formula & functional & states at the Fermi level per eV per atom of its element (Gd 5d) & states at the Fermi level per eV per atom of its element (Gd 4f) & states at the Fermi level per eV per atom of its element (Ni 3d) \\
\hline
cubic Laves phase GdNi$_{2}$ & r²SCAN & 0.30 & 0.021 & 0.28 \\